DFT results

| compound | system | theory | remark | result |
|---|---|---|---|---|
| a-Al₂O₃ (7.2 OH/nm²) | inhibitor layer of (dimethylamino)dimethyl(3,3,3-trifluoropropyl)silane (bound by SiMe2(C2H4CF3)(NMe2) + H* → SiC5H10F3* + C2H7N), in-plane cell area 1.11 nm² | rev-vdW-DF2//r²SCAN+rVV10 | r2SCAN+rVV10 missed its lab check on layers' densities and losses; one patch of a glass that a learned potential made; the slab has a lower form | areal density at saturation (limit: no sites left, or further molecules bound more than 0.5 eV less strongly than the first) 2.7 molecules per nm² |
| amorphous HfO2 with 6.7 OH per nm² | inhibitor layer of (dimethylamino)trimethylsilane (bound by SiMe3(NMe2) + H* → SiC3H9* + C2H7N), 1.19 nm² cell | ωB97M-V//r²SCAN+rVV10 | r2SCAN+rVV10 missed its lab check on layers' densities and losses; one patch of a glass that a learned potential made; sensitive to the site | areal density at saturation (limit: no sites left, or further molecules bound more than 0.5 eV less strongly than the first) 3.3 molecules per nm² |
| bare W(110) | inhibitor layer of ethanol (bound by EtOH → C2H5O* + ½ H2), 1.48 nm² cell | RPBE//r²SCAN+rVV10 | r2SCAN+rVV10 missed its lab check on layers' densities and losses | areal density at saturation (limit: no sites left, or further molecules bound more than 1.2 eV less strongly than the first) 6.1 molecules per nm² |
| amorphous Si3N4 with 4.3 NH2 and 4.3 NH per nm² | inhibitor layer of pyrrole (bound by pyrrole → C4H4N* + H*, opening a bond of the surface), 1.16 nm² cell | r²SCAN+rVV10 | this method missed its lab check on layers' densities and losses; one more molecule would fit; one patch of a glass that a learned potential made; sensitive to the site; the slab has a lower form; this layer may not form | areal density at saturation (limit: no sites left, or further molecules bound more than 1.4 eV less strongly than the first) 1.7 molecules per nm² |
| pristine Cu(100) | inhibitor layer of (dimethylamino)trimethylsilane (bound by SiMe3(NMe2) → SiC5H14N* + ½ H2), in-plane cell area 1.01 nm² | r²SCAN+rVV10 | this method missed its lab check on layers' densities and losses; the full layer is unfavourable at 200 °C and 100 Pa | areal density at saturation (limit: no sites left, or further molecules bound more than 0.5 eV less strongly than the first) 2.0 molecules per nm² |
| amorphous SiO2 with 4.1 OH per nm² | inhibitor layer of 1,3-dimethylimidazol-2-ylidene (bound by IMe + H* → C5H9N2*), 1.45 nm² cell | HSE06-D3(BJ)//r²SCAN+rVV10 | r2SCAN+rVV10 missed its lab check on layers' densities and losses; one more molecule would fit; one patch of a glass that a learned potential made; the slab has a lower form | areal density at saturation (limit: no sites left, or further molecules bound more than 0.6 eV less strongly than the first) 0.7 molecules per nm² |
| clean (100)-oriented TiN surface | inhibitor layer of butylamine (bound by BuNH2 → C4H10N* + ½ H2), in-plane cell area 1.78 nm² | RPBE//r²SCAN+rVV10 | r2SCAN+rVV10 missed its lab check on layers' densities and losses | areal density at saturation (limit: no sites left, or further molecules bound more than 0.5 eV less strongly than the first) 5.0 molecules per nm² |
| a-Ta₂O₅ (4.7 OH/nm²) | inhibitor layer of ethanol (bound by EtOH + OH* → C2H5O* + H2O), in-plane cell area 1.27 nm² | ωB97M-V//r²SCAN+rVV10 | r2SCAN+rVV10 missed its lab check on layers' densities and losses; one patch of a glass that a learned potential made; the slab has a lower form | areal density at saturation (limit: no sites left, or further molecules bound more than 0.7 eV less strongly than the first) 4.7 molecules per nm² |
| pristine Mo(110) | inhibitor layer of CF3COOH (bound by CF3COOH → C2OF3* + O* + ½ H2), in-plane cell area 1.54 nm² | r²SCAN+rVV10 | this method missed its lab check on layers' densities and losses; the first product reacted further | areal density at saturation (limit: no sites left, or further molecules bound more than 2.0 eV less strongly than the first) 3.9 molecules per nm² |
| amorphous-like RuO₂ layer on Ru(0001) with 3.8 surface OH per nm² (modelling Ru's native oxide) | inhibitor layer of bis(dimethylamino)dimethylsilane (bound by SiMe2(NMe2)2 + H* → SiC4H12N* + C2H7N), in-plane cell area 1.57 nm² | optB88-vdW//r²SCAN+rVV10 | r2SCAN+rVV10 missed its lab check on layers' densities and losses; its electronic state is in doubt; one patch of a glass that a learned potential made | areal density at saturation (limit: no sites left, or further molecules bound more than 1.3 eV less strongly than the first) 2.5 molecules per nm² |